Task: estimate the PBE0 result for Ga₂AlSbAs₂ [Cm].
Answer: theoretical lowest direct band-gap energy E_dir 1.947 eV

Q: What does PBE0 give for GaAsS₄ [I4̄] (at the lattice parameters of AlAsS₄)?
A: The theoretical lowest direct band-gap energy E_dir is 4.028 eV.